Computed values

| Compound | Case | Theory | Remark | Combined contribution of all carbon atoms to the net spin magnetisation [electrons] | Combined contribution of all oxygen atoms to the net spin magnetisation [electrons] | Combined contribution of all phosphorus atoms to the net spin magnetisation [electrons] | Combined contribution of all silicon atoms to the net spin magnetisation [electrons] |
|---|---|---|---|---|---|---|---|
| 4H-SiC | P(Si)-Oᵢ pair, polytype: 4H, defect charge: 0, total spin: 1/2, Si site: hexagonal, approx. defect point group: Cs | r2SCAN on HSE06 geometries | this charge is never the stable one | 0.35 | 0.02 | 0.30 | 0.34 |